tetragonal GeO2(001) (4.3 Å slab) was studied in DFT-PBE, where its ionization potential (IP) equals 6.72 eV.
TlPbI3(110) (#63) (17.5 Å slab) was studied in DFT (r2SCAN), where its ionization potential (IP) equals 6.20 eV.
wurtzite BP(10-10) (8.3 Å slab) was studied in HSE06@PBE, where its ionization potential (IP) equals 5.55 eV.
Within RPBE, YNbO4(001) (#13) (5.3 Å slab) is found to have an ionization potential (IP) of 6.85 eV.
Within DFT-PBE, SiGe(100) (#62) (film thickness: 16.3 Å, termination: H) is found to have an ionization potential (IP) of 4.32 eV.
Within DFT-PBE, AgTcO4(001) (#88) (11.1 Å slab) is found to have an ionization potential (IP) of 6.84 eV.
InAlNSb(11-20) (#156) (3.9 Å slab) was studied in DFT (LDA), where its ionization potential (IP) equals 5.29 eV.
Within DFT-PBEsol, AgAuTe(100) (#63) (4.4 Å slab) is found to have an ionization potential (IP) of 5.36 eV.
Within hybrid DFT (HSE06), Al3Sb2P(100) (#119) (8.5 Å slab) is found to have an ionization potential (IP) of 5.29 eV.
Within r2SCAN+D4, Al2NP(11-20) (#156) (12.2 Å slab) is found to have an ionization potential (IP) of 5.15 eV.
Within DFT-PBE, HfO2(100) (#137) (8.8 Å slab) is found to have an ionization potential (IP) of 4.98 eV.
Si-I(001) (film thickness: 6.8 Å, termination: H) was studied in DFT-PBE, where its ionization potential (IP) equals 5.29 eV.
The (100) surface of HfZrO4 (Pmmn) (5.4 Å film) was studied in rev-vdW-DF2, where its ionization potential (IP) equals 4.96 eV.
The (11-20) surface of InScO3 (P3m1) (10.1 Å film) was studied in DFT (r2SCAN), where its ionization potential (IP) equals 4.55 eV.
A sheet of BiSbSe3 (R3m) (2 layers) was studied in DFT (LDA), where its ionization potential (IP) equals 5.45 eV.
Within PBE+D3(BJ), a nanosheet of In3TeSeS (#8) (layer count 2) is found to have an ionization potential (IP) of 5.44 eV.